| Crystal | Space group | Case | Theory | Remark | Result |
|---|---|---|---|---|---|
| Ba₂Ag₃In₄Ga | C222 | In-site Pb (site 3 of 3), 1 in every 12 substituted | r2SCAN | - | electronic density of states near the Fermi level (within about 0.4 eV) 0.508 states/eV per atom |
| CaO₄Cl₂ | Ccce | two-dimensional crystal, 1 monolayer | HSE06+D3 | - | electron affinity 0.9 eV |
| Sr₂ScBiO₆ | R3̄ | - | PBEsol | - | max. Γ phonon freq. (computed cell) 694.4 cm-1 |
| PdPtF₈ | Imm2 | - | SCAN+rVV10 | - | CBM effective mass 2.64 m0 |
| MgZn₂Te₃ | Cmc2₁ | - | N12 | doubtful: it includes the strain energy of another functional's geometry | formation energy from the elements -0.5 eV/atom |
| TaW₂S₆ | Cm | S-site P (site 1 of 6), 1 in every 30 substituted | r²SCAN+D3(BJ) | - | length of lattice vector a 12.25 angstrom; b lattice parameter 3.231 angstrom; lattice parameter c 9.599 angstrom; doped-site bond distance d_avg, averaged over the 3 nearest neighbours 2.413 angstrom; lattice volume change on a per-atom basis -0.241 % |
| Sc₄Ir₂In | R3̄m | - | r2SCAN | - | length of lattice vector a 4.668 angstrom; lattice parameter c 22.19 angstrom |
| Hf₄Cr₂CN₅ | P3̄m1 | - | r2SCAN | - | electronic density of states near the Fermi level (within about 0.4 eV) 0.286 states/eV per atom; spin polarization near the Fermi level 8.62 %; largest local magnetic moment (spin contribution) 2.620 μ_B |
| ScZr₂N₃ | P3̄m1 | (101̄0) surface plane, 11.1 Å thin film | TM | doubtful: it includes the strain energy of another functional's geometry | γ_surf 3.4 J/m2 |
| ThRh₂B₂C | I4/mmm | B-site Ga, 1 in every 10 substituted | r2SCAN | - | substitutional energy 1.7 eV |
| Y₂ZrRh₃ | P3̄m1 | - | PBEsol | - | mean atomic volume 19 Å3/atom |
| MgRuRhSi | F4̄3m | (110) surface plane, 12.6 Å thin film | r²SCAN+SOC | doubtful: it includes the strain energy of another functional's geometry | γ_surf 1.9 J/m2 |